First-principles data

1. SrScPt$_2$In in I-4m2, Zr$_{Sc}$ center, 1 in every 5 substituted: r2SCAN+D3(BJ)-ATM ΔE$_{sub}$ 0.55 eV
2. Y3WO7 in C2221, S substituting for O (site 2 of 5), 1 in 28: BEEF-vdW (remark: doubtful: it includes the strain energy of another functional's geometry) ΔE$_{sub}$ 4.28 eV
3. AuCuSn$_2$ in P3m1, Sb$_{Sn}$ center (site 1 of 8), 1 in every 24 substituted: r2SCAN meta-GGA ΔE$_{sub}$ 0.20 eV
4. Cd$_7$ZnSe$_5$Te$_3$ in P3m1, Br$_{Se}$ center (site 3 of 5), 1 in every 15 substituted: HSE06 hybrid DFT ΔE$_{sub}$ 0.89 eV
5. Heusler MnCo$_2$Si, W$_{Mn}$ center, 1 in every 8 substituted: SCAN+rVV10 (remark: doubtful: it includes the strain energy of another functional's geometry) ΔE$_{sub}$ 1.27 eV
6. MgZn$_3$Se$_2$Te$_2$ in P3m1, Sb$_{Zn}$ center (next to 1 Se and 3 Te), 1 in every 12 substituted: r2SCAN meta-GGA ΔE$_{sub}$ 2.98 eV
7. Mg$_4$Rh$_7$As$_6$ in Im-3m, Zn$_{Mg}$ center, 1 in every 8 substituted: DFT (PBEsol) ΔE$_{sub}$ 1.19 eV
8. FePSe in P2$_1$/c, Pb$_{P}$ center, 1 in every 12 substituted: r2SCAN meta-GGA ΔE$_{sub}$ 2.53 eV
9. La$_8$P$_3$NS$_3$ in R-3m, Cl$_{S}$ center, 1 in every 6 substituted: MACE-MPA-0 (machine-learned potential) ΔE$_{sub}$ 0.62 eV
10. Hf2Ir2Co2InAl in P-4m2, Zn substituting for Co, 1 in 8: r2SCAN meta-GGA ΔE$_{sub}$ 0.58 eV
11. Hf$_5$S$_8$ in R-3m, Cl$_{S}$ center (3-fold site), 1 in every 16 substituted: DFT (PBEsol) ΔE$_{sub}$ 0.15 eV
12. LaRhNiSnSb in Cmme, In substituting for Sb, 1 in 6: DFT (PBEsol) ΔE$_{sub}$ 1.12 eV